Computed values

With r2SCAN+rVV10, we obtain for a surface Si atom (bonded to F and 2 Si, and to C of the adsorbate; 1.4 Å below the adsorbate-free surface's top heavy atom) beside reacted CoCp(CO)2 (inserted into a surface Si-Si bond) on silicon (100) surface in the 2×1 reconstruction with one fluorine atom bonded to each dimer atom (coverage 0.85 per nm²) (remark: other products may be lower) a bond length Si-F of 1.61 Å, a shortest bond length Si-Si of 2.35 Å, a longest bond length Si-Si of 2.36 Å and a bond length Si-C (to the adsorbate) of 1.87 Å.